First-principles data

formula	space group	system	theory	result
VIr₃	#221	substitutional Sb on the vanadium site (Sb_V), on 1 of 8 sublattice sites	optB88-vdW	density of states within about 0.4 eV of the Fermi level 0.642 states/eV per atom
Hf₃Cu₆Ga₅	#12	neutral vacancy on the Hf sublattice (V_Hf) (12-fold site), 28-atom host supercell	r²SCAN	density of states within about 0.4 eV of the Fermi level 0.412 states/eV per atom
Sr₂Pd₄ZnSi₃	#115	substitutional Sb on the Si site (Sb_Si) (4-fold site), on 1 of 12 sublattice sites	r²SCAN	density of states within about 0.4 eV of the Fermi level 0.458 states/eV per atom
MgNi₂	#227	-	HSEsol	density of states within about 0.4 eV of the Fermi level 0.601 states/eV per atom
NpSbSe	P4/nmm	-	SCAN+rVV10	density of states within about 0.4 eV of the Fermi level 1.859 states/eV per atom; spin polarisation near the Fermi level 92.05 %; largest spin moment on one atom 3.938 μB
Ag₂CuAl	#10	neutral vacancy on the Al sublattice (V_Al), 32-atom host supercell	vdW-DF	density of states within about 0.4 eV of the Fermi level 0.282 states/eV per atom
ScHfRuCo	#216	substitutional Ir on the Co site (Ir_Co), on 1 of 8 sublattice sites	LDA (VWN)	density of states within about 0.4 eV of the Fermi level 0.493 states/eV per atom; largest spin moment on one atom 0.000 μB
In3Al3N2As4	P3m1	neutral Al vacancy (site 1 of 3), 36-atom cell	HSEsol	density of states within about 0.4 eV of the Fermi level 0.206 states/eV per atom
Ba₃Ti₂InO₉	#164	neutral B interstitial defect (Bᵢ), 30-atom host supercell	HSE06	density of states within about 0.4 eV of the Fermi level 0.000 states/eV per atom; net spin moment of the cell 1 μB; largest spin moment on one atom 0.511 μB
Ti3GaC	Cmmm	-	r²SCAN	density of states within about 0.4 eV of the Fermi level 0.630 states/eV per atom
Y₂Pt	#62	(001) surface plane, t_film = 17.4 Å	r2SCAN+D3(BJ)-ATM	density of states within about 0.4 eV of the Fermi level 0.905 states/eV per atom
Ta₂Mo₅	#166	neutral vacancy on the Mo sublattice (V_Mo) (next to 2 Mo and 6 Ta), 28-atom host supercell	r2SCAN+SOC	density of states within about 0.4 eV of the Fermi level 0.576 states/eV per atom
Fe2Co3Pt2Ni	C2	B substituting for Ni, 1 in 4	r²SCAN	density of states within about 0.4 eV of the Fermi level 0.675 states/eV per atom; spin polarisation near the Fermi level -60.87 %; net spin moment of the cell 49.5 μB; largest spin moment on one atom 3.065 μB
Rh₂Pt₃	#139	neutral vacancy on the Rh sublattice (V_Rh), 45-atom host supercell	r2SCAN+SOC	density of states within about 0.4 eV of the Fermi level 1.438 states/eV per atom
YNiZn₁₁	#2	neutral vacancy on the Zn sublattice (V_Zn) (next to 10 Zn), 26-atom host supercell	WC	density of states within about 0.4 eV of the Fermi level 0.406 states/eV per atom
Ba5Sr2Ca5	C2/m	La substituting for Sr, 1 in 6	AM05	density of states within about 0.4 eV of the Fermi level 1.273 states/eV per atom